r²SCAN+rVV10 with HSE06 band edges gives cubic CdS(110) grown on LaCuOSe(100), fit 2 a valence band step from LaCuOSe to CdS of -1.37 eV and a conduction band step from LaCuOSe to CdS of -1.88 eV.
r²SCAN+rVV10 with HSE06 band edges gives a Re(10-11)/CaWO$_4$(001) Schottky contact, fit 2 (remark: this method failed a lab check: a barrier's change between two metals on one substrate) a Schottky barrier to the conduction band of 1.05 eV and a Schottky barrier to the valence band of 4.53 eV.
r²SCAN+rVV10 gives Rb$_2$PtC$_2$(10-10) on top of InP(100) a work of interfacial separation of 0.392 J/m², a minimum interfacial distance of 2.62 Å and an interface dipole barrier of -1.97 eV.
r²SCAN+rVV10 with HSE06 band edges predicts that P4/nmm BiOBr(001) on F-43m GaAs(100) has a valence band step from GaAs to BiOBr of -3.08 eV and a conduction band step from GaAs to BiOBr of -1.59 eV.